Calculated properties

We ran DFT (r2SCAN) on Ba3Bi2O6 (P-1) and found that its highest polar longitudinal frequency is 639 cm-1. When Sr4RhTaO8 (Cmmm) is calculated with DFT (r2SCAN), the highest polar longitudinal frequency is 783 cm-1. When ordered Mg0.75Zn0.25O (Cm) is calculated with DFT (r2SCAN), the highest polar longitudinal frequency is 702 cm-1. We ran DFT (r2SCAN) on Ag2BeSiS4 (I-4) and found that its highest polar longitudinal frequency is 569 cm-1. We ran r2SCAN and HSE06 on Li3CeBi2 (P-3m1) and found that its highest polar longitudinal frequency is 353 cm-1. We ran r2SCAN+U and HSE06 on gaudefroyite (Ca4Mn3O3(BO3)3(CO3)) and found that its highest polar longitudinal frequency is 1529 cm-1. We ran r2SCAN and r2SCAN+rVV10 on AgScTe2 (R3m) and found that its highest polar longitudinal frequency is 259 cm-1. When Ga5As3Se3 (Pmm2) is calculated with r2SCAN and r2SCAN+rVV10, the highest polar longitudinal frequency is 299 cm-1. We ran r2SCAN+U and HSE06 on Sc2AlCrO6 (R3) and found that its highest polar longitudinal frequency is 785 cm-1. We ran r2SCAN and r2SCAN+rVV10 on BiSe2 (C2/m) and found that its highest polar longitudinal frequency is 193 cm-1. When Nd2Cu2O5 (Pbam) is calculated with r2SCAN and HSE06, the highest polar longitudinal frequency is 739 cm-1. When Sm2OSeF2 (P63/m) is calculated with DFT (r2SCAN), the highest polar longitudinal frequency is 521 cm-1.